DFT results

Compound  Symmetry  System  Method  Remark  Result  experiment
YLaAl2O6  R-3, #148  -  HSE  -  calculated smallest direct gap 5.595 eV  -
InGaAl4P6  P3m1, #156  -3% biaxial strain in the (0001) plane  revPBE0  -  calculated smallest direct gap 3.286 eV  -
NaScS2  R3m, #160  -  HSE  -  calculated smallest direct gap 3.687 eV  -
TiAuGa  F-43m, #216  -  HSE  -  calculated smallest direct gap 1.389 eV; shear modulus (Hill average) 54.01 GPa; Young's modulus (Hill average) 142.9 GPa; elastic constant C11 176.7 GPa; elastic constant C12 113.1 GPa; elastic constant C44 77.08 GPa  -
Ga4BAs5  I-4m2, #119  +2% uniaxial strain along [100], other dimensions held  revPBE0  -  calculated smallest direct gap 1.683 eV; energy relative to the unstrained cell 3.987 meV/atom; uniaxial stress, positive in tension 2.961 GPa  -
AgGaSTe  I2_12_12_1, #24  -  rSCAN  -  calculated smallest direct gap 1.040 eV  -
Sr6SnGeNF  F-43m, #216  on the lattice of Sr6SnPbNF  evGW0@r2SCAN  -  calculated smallest direct gap 0.490 eV  -
LiSrAs  P4/nmm  -  r²SCAN  -  calculated smallest direct gap 1.200 eV  -
Sc2ZnTiO6  R-3  -  B1WC  -  calculated smallest direct gap 4.580 eV  -
CdI2-type silicon disulfide  -  +3.6% shear strain between [11-20] and [0001]  rev-vdW-DF2  -  calculated smallest direct gap 1.889 eV  -
cubic cesium hafnium bromide  -  started as Fm-3m  HSE  -  calculated smallest direct gap 4.408 eV  -
In3GaSbAs3  Amm2, #38  -  r²SCAN  doubtful: the gap is so narrow that the bands may be crossed or inverted  calculated smallest direct gap 0.063 eV  -
Ga2AsSb  P-4m2  +0.75% biaxial strain in the (001) plane  HSE  -  calculated smallest direct gap 0.774 eV  unstrained GaAs0.5Sb0.5 (alloy, F-43m): band gap = 0.81 eV
InSb3STe5  Pm, #6  on the lattice of BiSb3STe5  HISS  -  calculated smallest direct gap 0.993 eV  -
Zn2GaBiO6  R3, #146  -  QSGW  -  calculated smallest direct gap 2.797 eV  -
SiSe2 (silicon diselenide)  I4/mcm, #140  -  r2SCAN+D3(BJ)  -  calculated smallest direct gap 1.947 eV  -